Computed values

The (111) ISF in InAs (#216) (3% compressive strain normal to the plane, including the work done against the constant normal stress) was studied in r²SCAN (remark: not checked against measurements), where its fault energy per unit area equals 38.9 mJ/m².
Within LDA on r2SCAN geometries, the hexagonal stacking band of 4 layers on (111) in BeSe (#216) (for the pair of bounding faces) (remark: not checked against measurements) is found to have a fault energy per unit area of 61.7 mJ/m².
Within PBEsol on r2SCAN geometries, the intrinsic I1 fault on the (0001) plane in BeO (#186) (ε∥ = +2% (biaxial, in-plane, tension positive)) (remark: not checked against measurements) is found to have a fault energy per unit area of 46.2 mJ/m².
Within r²SCAN, the I2 stacking fault on (0001) in Mg (#194) (remark: not checked against measurements) is found to have a fault energy per unit area of 50.8 mJ/m² and an unrelaxed fault energy of 51.6 mJ/m².
Within RPBE on r2SCAN geometries, the (111) intrinsic stacking fault in a random fcc Ag0.917Sn0.083 alloy (without solute segregation) (remark: the same calculation in r2SCAN missed its lab check) is found to have a stacking fault energy of 1.4 mJ/m².
The (110) antiphase boundary in AlAs (#216) (after in-plane translation away from the ideal configuration, under 2% in-plane biaxial compression) was studied in PBEsol on r2SCAN geometries (remark: not checked against measurements), where its fault energy per unit area equals 906 mJ/m².
The intrinsic stacking fault on (111) in ZnS (F-43m) (under 3% tensile strain along the plane's normal, counting the work against that constant stress) was studied in LDA on r2SCAN geometries (remark: not checked against measurements), where its fault energy per unit area equals 9.5 mJ/m².
Within PBEsol on r2SCAN geometries, the (111) coherent twin boundary with an anion twin plane in PbSe (#225) (remark: not checked against measurements) is found to have a fault energy per unit area of 110 mJ/m².
Within LDA on r2SCAN geometries, the extrinsic stacking fault (ESF) on (0001) in InN (#186) (remark: not checked against measurements) is found to have a fault energy per unit area of 103 mJ/m².
Within HSE06 on r2SCAN geometries, the coherent twin interface on the (111) plane in GaSb (#216) (twinned by rotation, not reflection, normal strain −3%, stress held constant and its work counted) (remark: not checked against measurements) is found to have a fault energy per unit area of 26.4 mJ/m².
the I2 intrinsic stacking fault on (0001) in a random hcp Ru0.833Ir0.167 alloy (without solute segregation) was studied in RPBE on r2SCAN geometries (remark: the same calculation in r2SCAN missed its lab check), where its stacking fault energy equals 510 mJ/m².
Within RPBE on r2SCAN geometries, the coherent twin interface on the (112) plane in Ta (#229) (offset in-plane from the ideal structure, biaxially tensile-strained by 2% parallel to the plane) (remark: not checked against measurements) is found to have a fault energy per unit area of 234 mJ/m².
The (111) ISF in CdSe (#216) was studied in r²SCAN, where its fault energy per unit area equals -1.1 mJ/m² and its unrelaxed fault energy equals -1.0 mJ/m².
The (110) antiphase boundary in ZnTe (#216) (translated parallel to the fault from the ideal position, 10×10²⁰ valence-band holes per cm³) was studied in LDA on r2SCAN geometries (remark: not checked against measurements), where its fault energy per unit area equals 939 mJ/m².
The prismatic stacking fault (PSF) on the (11-20) plane of ZnO (#186) (R = 1/2[1-101]) was studied in HSE06 on r2SCAN geometries (remark: not checked against measurements), where its fault energy per unit area equals 496 mJ/m².
Within LDA on r2SCAN geometries, the shifted (110) APB in CdTe (#216) (after a lateral shift from the ideal structure) (remark: not checked against measurements) is found to have a fault energy per unit area of 309 mJ/m².